With r2SCAN+rVV10, we obtain for a-GeTeSe (atomic ratio Ge:Te:Se = 40:21:39) (remark: a learned potential made the glass) a mass per unit volume of 4.792 g/cm3, a Young's modulus E of 21.8 GPa, a mean coordination of 2.78, an average bond length of 2.499 angstrom and a ΔEf of -0.0987 eV per atom.
With r2SCAN+rVV10, we obtain for a-GeAsTeSe (atomic ratio Ge:As:Te:Se = 21:13:45:21) (remark: a learned potential made the glass) a mass per unit volume of 5.041 g/cm3, a Young's modulus E of 19.5 GPa, a mean coordination of 2.57, an average bond length of 2.571 angstrom and a ΔEf of -0.00294 eV per atom.
Calculations on amorphous La43Ga37Nb20 oxide with r2SCAN+rVV10 (remark: a learned potential made the glass) yield a mass per unit volume of 5.570 g/cm3, a Young's modulus E of 82.4 GPa, an average cation CN of 5.82, an average bond length of 2.235 angstrom and a ΔEf of -2.98 eV per atom.
With r2SCAN with HSE06's shift, we obtain for amorphous 75.8SiO₂–24.2Al₂O₃ (mol%) (remark: a learned potential made the glass) a theoretical Tauc-plot optical bandgap of 6.43 eV and a n (λ = 633 nm) of 1.515.